the reaction Rh(cyclo[CH2CH2CHCHCH2CHCHCH])* → Rh* + cyclo[CH2CH2CHCHCH2CHCHCH]* on Rh(100)
functional: optB88-vdW//rev-vdW-DF2
remark: the same calculation in rev-vdW-DF2 missed its lab check; DFT didn't follow the whole path
activation barrier from the adsorbed reactant: 0.91 eV

the reaction C2* → 2 C* on Al/Co-terminated CoAl(110) precovered with 3.3 I per nm², 0.91 nm² cell
functional: optB88-vdW//rev-vdW-DF2
remark: the same calculation in rev-vdW-DF2 missed its lab check on clean surfaces' barriers; the barrier may be too high, as the path starts above the reactants' lowest state; the saddle has no imaginary mode on a rigid slab; the surface itself rearranges
activation barrier from the adsorbed reactant: 1.98 eV
reverse activation barrier from the separately adsorbed products: 2.04 eV
energy of the transition state less that on the clean surface, both relative to the gas: 0.58 eV

N2O(ads) → NO(ads) + N(ads) on Mo(110) at a CH2CHCH2 precoverage of 2.7 nm⁻², supercell area of 1.12 nm²
functional: r²SCAN+rVV10//rev-vdW-DF2
remark: the same calculation in rev-vdW-DF2 missed its lab check on clean surfaces' barriers; an adsorbed state may be short-lived; it may split as it lands
activation barrier from the adsorbed reactant: 0.61 eV

reaction Al(Me-amd)* → Al* + Me-amd* on Al/Cu-terminated η2-CuAl(001) (axes b < c < a), Me-amd: N,N'-dimethylacetamidinate
functional: RPBE//rev-vdW-DF2
remark: the barrier may be far too high, as the path may not begin at the reactant's lowest pose; DFT didn't follow the whole path
activation barrier from the adsorbed reactant: 0.28 eV

reaction Ti(CH3)2Cp2* → Ti(CH2)(CH3)Cp2* + H* on Si/Ti-terminated C54-TiSi2(131) (axes a < b < c)
functional: rev-vdW-DF2
remark: this method missed its lab check; the barrier may be too low, as DFT didn't follow the whole path
activation barrier from the adsorbed reactant: 0.77 eV
energy of the transition state relative to the gas-phase reactant: -1.10 eV

surface decomposition of CH2CHNCH* to CHCHNCH* + H* on the Al termination of NiAl(100)
functional: RPBE//rev-vdW-DF2
activation barrier from the adsorbed reactant: 0.84 eV

surface decomposition of CH3CH2CH2* to CH3CH2CH* + H* on the Al termination of Ni2Al3(10-11)
functional: optB88-vdW//rev-vdW-DF2
remark: the same calculation in rev-vdW-DF2 missed its lab check
activation barrier from the adsorbed reactant: 1.44 eV

reaction Co(acac)2* → Co(acac)* + acac* on Co/Si-terminated CoSi(100) precovered with 3.8 I per nm², 1.56 nm² cell, acac: acetylacetonate
functional: optB88-vdW//rev-vdW-DF2
remark: the same calculation in rev-vdW-DF2 missed its lab check on clean surfaces' barriers; a pose with a barely broken bond is lower; an adsorbed state may be short-lived; the surface itself rearranges; the search may have missed a lower arrangement of the layer; a lower path may have been missed; only an estimate, as no saddle converged
activation barrier from the adsorbed reactant: 0.37 eV

reaction TiCpCl2* → TiCpCl* + Cl* on Si/Ti-terminated Ti5Si3(0001)
functional: RPBE//rev-vdW-DF2
remark: the program warned about an electronic state; an adsorbate's ring lies on the surface, and has nearly left its metal
activation barrier from the adsorbed reactant: 0.35 eV

dissociation of adsorbed SiF into adsorbed F and Si on Pt(111)
functional: rev-vdW-DF2
remark: this method missed its lab check; the saddle has no imaginary mode on a rigid slab; the top lies below the separated reactants or products
activation barrier from the adsorbed reactant: 2.39 eV

cyclo[CH2CH2CH2CH2CH2]* + * → cyclo[CH2CH2CH2CH2CH]* + H* over Ir(100)
functional: r²SCAN+rVV10//rev-vdW-DF2
remark: the same calculation in rev-vdW-DF2 missed its lab check
activation barrier from the adsorbed reactant: 0.32 eV
energy of the transition state relative to the gas-phase reactant: -0.53 eV

decomposition of SiBr2I* into SiBr2* and I* over the Mo/Si-terminated (110) facet of MoSi2 in its tetragonal phase
functional: r²SCAN+rVV10//rev-vdW-DF2
remark: the same calculation in rev-vdW-DF2 missed its lab check; further bonds break past the saddle
activation barrier from the adsorbed reactant: 0.18 eV

reaction Hf(N(CH3)2)2(NH3)(Cp)* → Hf(N(CH3)2)2(Cp)* + NH3* on Hf/N-terminated HfN(100)
functional: r²SCAN+rVV10//rev-vdW-DF2
remark: the same calculation in rev-vdW-DF2 missed its lab check
activation barrier from the adsorbed reactant: 0.32 eV

the reaction Ru(acac)2(CO)2* → Ru(acac)2(CO)* + CO* on Al-terminated RuAl(100) precovered with 22.3 Ru per nm², 1.61 nm² cell, acac: acetylacetonate
functional: rev-vdW-DF2
remark: this method missed its lab check on clean surfaces' barriers; the program warned about an electronic state; the search may have missed a lower arrangement of the layer
activation barrier from the adsorbed reactant: 1.23 eV
energy of the transition state relative to the gas-phase reactant: -3.95 eV

decomposition of SiH4* to SiH3* + H* over silicon-terminated NiSi2(111) with preadsorbed nickel (15.6 atoms/nm²), supercell area of 1.15 nm²
functional: rev-vdW-DF2
remark: this method missed its lab check on clean surfaces' barriers
activation barrier from the adsorbed reactant: 0.10 eV
reverse activation barrier from the separately adsorbed products: 0.27 eV
energy of the transition state relative to the gas-phase reactant: -1.48 eV

the reaction CH3CH2OH* → CH3CH2O* + H* on Ru(0001) precovered with 2.0 CH2CHCHCH2 per nm², 1.02 nm² cell
functional: rev-vdW-DF2
remark: this method missed its lab check on clean surfaces' barriers
activation barrier from the adsorbed reactant: 0.53 eV
reverse activation barrier from the separately adsorbed products: 1.24 eV

the reaction CH2CHCH* → CHCHCH* + H* on Ni-terminated δ-Ni2Si(100) (axes b < a < c) precovered with 15.3 Si per nm², 1.05 nm² cell
functional: RPBE//rev-vdW-DF2
remark: the surface itself rearranges
activation barrier from the adsorbed reactant: 1.51 eV

reaction Ni(iPr-dad)2* → Ni(CH3CH(CH3)NCHCHNC(CH3)CH3)(iPr-dad)* + H* on Ni/Si-terminated NiSi(010) (axes b < a < c), iPr-dad: 1,4-diisopropyl-1,4-diazabutadiene
functional: optB88-vdW//rev-vdW-DF2
remark: the same calculation in rev-vdW-DF2 missed its lab check
activation barrier from the adsorbed reactant: 1.10 eV
energy of the transition state relative to the gas-phase reactant: -2.30 eV

reaction Sc(cyclo[CCHCHCHCH])(Me-amd)(Cp)* → Sc(Me-amd)(Cp)* + cyclo[CCHCHCHCH]* on Sc/Si-terminated ScSi(010) (axes c < a < b), Me-amd: N,N'-dimethylacetamidinate
functional: r²SCAN+rVV10//rev-vdW-DF2
remark: the same calculation in rev-vdW-DF2 missed its lab check; an adsorbate's ring lies on the surface, and has nearly left its metal; the saddle is mainly another motion than the bond's breaking
activation barrier from the adsorbed reactant: 0.31 eV

decomposition of SiH3N(CH3)2* to SiH2N(CH3)2* + H* over silicon-terminated TaSi2(10-12) with preadsorbed tantalum (17.7 atoms/nm²), supercell area of 1.53 nm²
functional: r²SCAN+rVV10//rev-vdW-DF2
remark: the same calculation in rev-vdW-DF2 missed its lab check on clean surfaces' barriers; an adsorbed state may be short-lived; it may split as it lands; the layer has a lower arrangement that the search missed
activation barrier from the adsorbed reactant: 0.11 eV

the reaction MoO2Br2* → MoOBr2* + O* on Si-terminated Mo3Si(110) precovered with 3.7 N(CH3)2 per nm², 1.35 nm² cell
functional: rev-vdW-DF2
remark: this method missed its lab check on clean surfaces' barriers; the layer rearranges into a higher form than its reference, and a lower one may exist; the search may have missed a lower arrangement of the layer
activation barrier from the adsorbed reactant: 0.58 eV
energy of the transition state relative to the gas-phase reactant: -2.05 eV
energy of the transition state less that on the clean surface, both relative to the gas: 0.56 eV

reaction SiH3N(CH3)2* → N(CH3)2* + SiH3* on Si-terminated IrSi(011) (axes b < a < c) precovered with 2.5 CH2CHCH2 per nm², supercell area of 1.57 nm²
functional: RPBE//rev-vdW-DF2
remark: the layer rearranges into a higher form than its reference, and a lower one may exist; it may split as it lands; the path may rise further; only an estimate, as no saddle converged; the reactant is unbound in this method, so this means little
activation barrier from the adsorbed reactant: 0.31 eV

reaction Si2H6* → SiH3SiH2* + H* on Si-terminated NbSi2(10-12) precovered with 3.9 N(CH3)2 per nm², supercell area of 1.53 nm²
functional: RPBE//rev-vdW-DF2
remark: the layer rearranges into a higher form than its reference, and a lower one may exist; an adsorbed state may be short-lived; the reactant is unbound in this method, so this means little
activation barrier from the adsorbed reactant: 0.02 eV

hydrogen loss from adsorbed cyclo[CH2CHCHCH2CHCHCHCH] forming cyclo[CCH2CHCHCHCHCH2CH]* and H* on Al/Cu-terminated θ-CuAl2(101)
functional: RPBE//rev-vdW-DF2
remark: the surface itself rearranges; the reactant is unbound in this method, so this means little
activation barrier from the adsorbed reactant: 1.30 eV

reaction RhCl3* → RhCl2* + Cl* on Si-terminated MnP-type RhSi(011) (axes b < a < c) precovered with 7.6 CH3 per nm², supercell area of 1.58 nm²
functional: r²SCAN+rVV10//rev-vdW-DF2
remark: the same calculation in rev-vdW-DF2 missed its lab check on clean surfaces' barriers; the layer rearranges into a higher form than its reference, and a lower one may exist; the search may have missed a lower arrangement of the layer
activation barrier from the adsorbed reactant: 0.42 eV
energy of the transition state relative to the gas-phase reactant: -2.26 eV
energy of the transition state less that on the clean surface, both relative to the gas: 2.25 eV

reaction Si3H8* → SiH3SiH2SiH2* + H* on Si-terminated CoSi2(111) precovered with 1.8 PF3 per nm², supercell area of 1.12 nm²
functional: optB88-vdW//rev-vdW-DF2
remark: the same calculation in rev-vdW-DF2 missed its lab check on clean surfaces' barriers
activation barrier from the adsorbed reactant: 0.64 eV
reverse activation barrier from the separately adsorbed products: 1.19 eV
energy of the transition state relative to the gas-phase reactant: -0.12 eV